At the PBEsol level, InB3N2As2 [Amm2] (remark: without LO-TO splitting) shows a highest phonon wavenumber at q = 0 (without LO–TO splitting) of 1311 cm^-1.
According to PET-OMAD-S (machine-learned potential), Hg3SeTe2 [I-4m2, No. 119] (-0.75% [100] uniaxial strain) (remark: without LO-TO splitting) has a highest phonon wavenumber at q = 0 (without LO–TO splitting) of 148 cm^-1.
At the r2SCAN level, CsKPbF6 [P3m1] (-3% biaxial strain in the (0001) plane, other dimensions held) (remark: without LO-TO splitting) shows a highest phonon wavenumber at q = 0 (without LO–TO splitting) of 520 cm^-1.
According to r²SCAN+D3(BJ), SrN3Br [P21/m, No. 11] (same cell size and shape as SrN3Cl) (remark: without LO-TO splitting) has a highest phonon wavenumber at q = 0 (without LO–TO splitting) of 2182 cm^-1.
According to MACE-MPA-0 (machine-learned potential), ZrRuFeSn [F-43m] (+2.4% uniaxial strain along [110]) (remark: without LO-TO splitting) has a highest phonon wavenumber at q = 0 (without LO–TO splitting) of 200 cm^-1.
At the HSE06+D3(BJ) level, Sc2SiGeSe6 [R3, No. 146] (remark: without LO-TO splitting) shows a highest phonon wavenumber at q = 0 (without LO–TO splitting) of 481 cm^-1.
According to HSE06, MgZn3Se4 [P-43m, No. 215] (remark: without LO-TO splitting) has a highest phonon wavenumber at q = 0 (without LO–TO splitting) of 298 cm^-1.
At the HSE06 level, MnPd2Pb [Fm-3m, No. 225] ((001) biaxial strain, ε = +1.2%) (remark: without LO-TO splitting) shows a highest phonon wavenumber at q = 0 (without LO–TO splitting) of 160 cm^-1.